DFT results

Task: estimate the LDA result for Si-site Au in α-dicobalt silicide (1 of 8 replaced) (remark: doubtful: it includes the strain energy of another functional's geometry).
Answer: substitution energy 4.14 eV

Task: estimate the PBEsol result for Ba-site Sr (8-fold site) in Ba3Sn2Zn2 in #12 (1 of 12 replaced).
Answer: substitution energy 0.01 eV

Q: What does PBEsol give for Ca-site Mg in calcium wolframate in #15 (1 of 4 replaced) (remark: doubtful: it relaxed to a cell whose proportions differ from the given one's by over 8%)?
A: The substitution energy is 2.13 eV.

Task: estimate the PET-MAD-S 1.6 (machine-learned potential) result for Pb substituting for Bi in rhombohedral Bi in R-3m (1 in 32).
Answer: substitution energy 0.16 eV

Q: What does HSE06 give for Pt-site Fe (5-fold site) in CaGaPt2Si in #67 (1 of 12 replaced) (remark: doubtful: it includes the strain energy of another functional's geometry)?
A: The substitution energy is 2.80 eV.

Task: estimate the r2SCAN result for Ir-site Pt in Ir4Mg3Ta in #123 (1 of 16 replaced) (remark: doubtful: it includes the strain energy of another functional's geometry).
Answer: substitution energy -0.52 eV

Task: estimate the HSE06 result for Ca-site Sr in Au2CaPd3 in #191 (1 of 6 replaced).
Answer: substitution energy -0.21 eV

Q: What does MACE-MPA-0 (machine-learned potential) give for O-site S in MgO6RhSr2 in #148 (1 of 18 replaced) (remark: not the ground state)?
A: The substitution energy is 2.53 eV.

Task: estimate the HSE06 result for Ga substituting for Hg in HgSbTeI in Cm (1 in 6) (remark: doubtful: it includes the strain energy of another functional's geometry).
Answer: substitution energy 0.68 eV

Q: What does HSE06 give for Mg-site Cu (site 1 of 3) in Ga2Mg3O8Sn in #8 (1 of 6 replaced) (remark: doubtful: it includes the strain energy of another functional's geometry)?
A: The substitution energy is 4.67 eV.

Task: estimate the PET-OMat-S (machine-learned potential) result for Pt-site Pd (next to 4 Mo and 8 W) in ordered W1.5Mo1.5Pt in #99 (1 of 8 replaced).
Answer: substitution energy 0.76 eV

Task: estimate the r2SCAN result for In-site Si (site 1 of 8) in ordered InP0.5As0.5 in #8 (1 of 16 replaced) (remark: doubtful).
Answer: substitution energy 1.43 eV

Q: What does PET-MAD-S 1.6 (machine-learned potential) give for Te-site P in BiLaTeY in #160 (1 of 7 replaced)?
A: The substitution energy is -0.34 eV.

Q: What does PET-OMat-S (machine-learned potential) give for Mg-site Cu (site 1 of 5) in Mg15Y in #187 (1 of 45 replaced)?
A: The substitution energy is 0.35 eV.

Q: What does r2SCAN give for In-site Pb (site 1 of 2) in Al3GaIn2P6 in #156 (1 of 6 replaced)?
A: The substitution energy is 1.83 eV.

Task: estimate the PBEsol result for Mg-site Pt in ringwoodite (dimagnesium silicate) (1 of 16 replaced).
Answer: substitution energy 7.45 eV